PET-OMat-S (machine-learned potential) run on Ni4SiGe3 (P2_1/m, no. 11), under biaxial strain of +0.8% in the (010) plane finished: energy difference ΔE with respect to the unstrained lattice = 0.453 meV/atom, half-trace of the in-plane stress tensor (compression negative) = 0.673 GPa
PBE run on intermetallic Fe7Ni (P4/mmm, no. 123) finished: total magnetic moment per atom = 2.2 μB/atom
HSE06 run on Ga2Al2PAs3 (R3m) finished: calculated band gap Eg = 1.8 eV
HSE03 run on MnCoC2O6 (R-3, no. 148) finished: maximum atom-resolved spin moment = 4.259 Bohr magnetons
r2SCAN run on TiSiO4 (titanium orthosilicate) (Cmmm, no. 65), under biaxial strain of -1% in the (001) plane finished: direction-averaged hole mass mh (harmonic mean) = 1.625 m0, energy difference ΔE with respect to the unstrained lattice = 2.772 meV/atom, half-trace of the in-plane stress tensor (compression negative) = -4.980 GPa
PBE run on Sn2SiGeO8 (Immm, no. 71), under biaxial strain of -1.5% in the (001) plane finished: direction-averaged hole mass mh (harmonic mean) = 1.388 m0
PBE run on PtSe2, sheet, -1.2% uniaxial strain in its plane, at right angles to a shortest lattice vector (remark: doubtful: the k-points may have missed a band edge, or a crossing of bands) finished: electron affinity = 4.3 eV
r2SCAN run on zirconium titanium niobium nitride (ZrTiNb2N4) (R3m, no. 160), under biaxial strain of +2% in the (0001) plane finished: density of states within about 0.2 eV of the Fermi energy = 0.398 states/eV per atom, half-trace of the in-plane stress tensor (compression negative) = 8.957 GPa
PBEsol run on Cs2Ge2Cl3I3 (P-4m2) finished: calculated band gap Eg = 0.3 eV
PBE+D3(BJ) run on CdI2-type MgBr2 (P-3m1), +1% biaxial strain in the (0001) plane, other dimensions held finished: average nearest-neighbor distance = 2.681 angstrom, minimum first-shell distance around Br = 2.681 angstrom, maximum distance from Br to its first-shell neighbors = 2.681 angstrom
PBEsol run on intermetallic Fe8Co5Ni3 (P2/m, no. 10) finished: total magnetic moment per atom = 2.0 μB/atom
r2SCAN run on WCrGe2Si2 (Amm2, no. 38), under biaxial strain of +1% in the (100) plane finished: energy difference ΔE with respect to the unstrained lattice = 3.978 meV/atom, half-trace of the in-plane stress tensor (compression negative) = 4.591 GPa